{"compound": "cubic BAs", "space_group": "F-43m", "system": "Si on B's site next to interstitial H, in its lowest form at each charge", "method": "DFT-r2SCAN", "remark": "not checked against measurements", "relaxation volume in charge state 0 [Å^3]": 16.2, "biaxial strain coefficient of the formation energy, (001) plane, tensile strain positive, charge state q = 0 [meV/%]": -219, "strain derivative of the defect formation energy for uniaxial stress along [110] (tensile strain positive), charge state 0, minimum over defect orientations [meV/%]": -137, "strain sensitivity of the defect formation energy under [110] uniaxial tensile stress, signed maximum over orientations (q = 0) [meV/%]": -79}
{"compound": "a-InZnO (In:Zn = 5:1)", "system": "O atom (neighbours In at 2.08 Å (which has 6 O), In at 2.09 Å (5 O), In at 2.12 Å (6 O), In at 2.53 Å (7 O)), quenched, defect-free, sample ID 6, 1 eV broadening applied, energy calibrant: measured ZnO peak", "method": "r²SCAN with half a core hole", "remark": "such values missed their lab check; a learned potential made the glass", "O K-edge absorption onset at a cross section of 0.25 Mb [eV]": 531.26, "centroid energy of the O K-edge absorption spectrum between 528 and 548 eV [eV]": 538.58, "O K-edge XAS peak position (1st of 2 peaks) [eV]": 533.4, "O K-edge absorption peak energy (2nd of 2 peaks) [eV]": 538.1}
{"compound": "α-cristobalite SiO2(101) with 4.9 single Si-OH groups per nm²", "system": "etch step (*NH)3SiF + HF(g) + NH3(g) → (*NH)2SiF2 + *NH2 + NH3(g) (HF breaking the Si-N back bond, with NH3 as the proton's relay; NH in place of three of the site's O neighbours), cell area 1.63 nm²", "method": "rev-vdW-DF2//r²SCAN+rVV10", "remark": "not checked against measurements; a proton is already shared or passed in the adsorbed state", "E_coads of both molecules before reaction (negative if bound) [eV]": -1.55}
{"compound": "the reaction Co(acac)3(g) + SiH4(g) → CoSi(s) + 9/2 C2H4(g) + 6 CO(g) + 7/2 H2(g)", "system": "acac: acetylacetonate", "method": "rev-vdW-DF2", "remark": "this method missed its lab check, putting depositions too far uphill", "reaction energy from total electronic energies [eV]": 9.75, "reaction free energy at 200 °C with each gas at 1 bar [eV]": -0.15, "reaction free energy at 300 °C with each gas at 1 bar [eV]": -1.97, "reaction free energy at 400 °C with each gas at 1 bar [eV]": -3.77}